Simulation summary

Calculations on the transition state of the gas-phase ligand exchange VOCl3 + SiH3N(CH3)2 → VO(N(CH3)2)Cl2 + SiH3Cl (on the S = 0 spin surface) with ωB97X-D3(BJ) yield a V-Cl distance (breaking bond) of 2.49 Å, a V-Cl Mayer bond order (breaking bond) of 0.53, a Si-N distance (breaking bond) of 2.12 Å, a Si-N Mayer bond order (breaking bond) of 0.47, a V-N distance (forming bond) of 1.96 Å and a V-N Mayer bond order (forming bond) of 0.77.